| crystal | symmetry | system | theory | result |
|---|---|---|---|---|
| wurtz-stannite Ag2CdSiS4 | - | Si 2p3/2 XPS peak | HSE06 | core-level binding energy referenced to the VBM 100.34 eV |
| InSbSe3 | Pnma | Se 3d core level, reference: 2H-NbSe2, in space group 194 | r2SCAN | core-level binding energy referenced to the VBM 52.96 eV; core-level shift -0.14 eV; initial-state contribution to the core-level shift -0.37 eV; screening contribution to the core-level shift 0.23 eV |
| Ruddlesden-Popper Ca3Ti2O7 | - | O 1s XPS peak | HSE06 | core-level binding energy referenced to the VBM 526.07 eV |
| C8H8CuN6O4 | P21/c | N 1s XPS peak | HSE06 | core-level binding energy referenced to the VBM 397.66 eV |
| fresnoite (Ba2TiSi2O8) | - | Ti 2p3/2 XPS peak | HSE06 | core-level binding energy referenced to the VBM 454.85 eV |
| BiMnVO5 | P-1 | Bi 4f7/2 XPS peak | HSE06 | core-level binding energy referenced to the VBM 156.21 eV |